VRhGa$_2$ [No. 164] by r2SCAN => enthalpy of formation -0.36 eV per atom
ScNi4P2 [P42/mnm], (221) surface, no spin by r2SCAN => surface energy σ 1.78 J/m2
CuWO3 [P-1] by r2SCAN => magnetization M 0.00 μB/atom
Ti$_3$V$_2$Os$_3$ [No. 166] by OFR2 => maximum magnetic moment on an individual atom 0.86 Bohr magnetons, net magnetization 0.00 T, magnitude of the spin polarisation of the Fermi-level density of states 0.00 %, energetic preference for ferromagnetism over the lowest-lying alternative ordering -106 meV per magnetic atom
YNiSb [F-43m] by the RPA on a second structure type (on r2SCAN's orbitals) => ΔE$_{RPA}$ (ZrBeSi-type phase − this phase) 95 meV/atom
HfTi$_2$O$_5$ [No. 36] by r2SCAN+U => mean atomic volume 12.8 Å^3/atom
AlB [No. 187] by r2SCAN => calculated density 2.98 g/cm3, energy above the lowest-energy combination of other phases 27 meV/atom, E$_{coh}$ 4.91 eV per atom, electronic density of states at the Fermi level N(E$_F$) 0.19 per eV per atom
MoO$_2$ [No. 194] by r2SCAN+rVV10 => compression modulus 112 GPa
WMo$_3$N$_8$ [No. 187] by r2SCAN => magnetization M 0.00 μB/atom
Nb4Mn4Fe9Os3Ge4 [R3], (3-2-12) surface by r2SCAN+rVV10 => surface energy σ 2.65 J/m2
CoIr$_2$Te$_4$ [No. 227] by HSE06 => enthalpy of formation -0.42 eV per atom
YFeRu [Imma], (011) surface by r2SCAN => vacuum work function 2.84 eV